DFT results

Within PBE, Hf2ZrTiN4 (P2/m) is found to have a density of states within about 0.4 eV of the Fermi energy of 0.394 states/eV per atom.
The (100) surface of Sr2ZrTiO6 (I4/m) (8.4 Å film) was studied in PBE, where its E_vac − E_CBM equals 3.2 eV.
Within HSE06@PBE, the (11-20) surface of MgCd2SeTe2 (P3m1) (4.5 Å film) is found to have a computed minimum direct band gap of 2.970 eV.
Within PW91, the (100) surface of Au3CuSn4 (C2/m) (5.5 Å film) is found to have a density of states within about 0.2 eV of the Fermi energy of 0.456 states/eV per atom.